PBEsol on HSE06 geometries predicts that a carbon dopant on a silicon site paired with an aluminum dopant on a silicon site in alpha-quartz SiO2 (space group P3221) (charge +1, spin 1, about C1 symmetry, nucleus: O with 1 Si at 1.60 Å and 1 Al at 1.68 Å, 5.17 Å from the atom with the most spin) has an isotropic ¹⁷O HFCC of -1.77 MHz, a ¹⁷O dipolar hyperfine coupling T (A∥ = a_iso + 2T) of -9.19 MHz, an e²qQ/h for ¹⁷O of -3.11 MHz and a Voronoi spin population of the atom of 0.119 electrons.
DD-PBE0 on HSE06 geometries predicts that a nitrogen dopant on an oxygen site paired with a nitrogen dopant on an oxygen site in baddeleyite-type HfO2 (charge +3, spin 1/2, on the O site with 3 Hf at a mean 2.08 Å and the O site with 3 Hf at a mean 2.08 Å, about C1 symmetry, nucleus: O with 4 Hf at 2.14 to 2.26 Å, 2.98 Å from the atom with the most spin) has an isotropic ¹⁷O HFCC of -2.76 MHz, a ¹⁷O dipolar hyperfine coupling T (A∥ = a_iso + 2T) of -2.17 MHz, an e²qQ/h for ¹⁷O of -0.53 MHz and a Voronoi spin population of the atom of 0.013 electrons.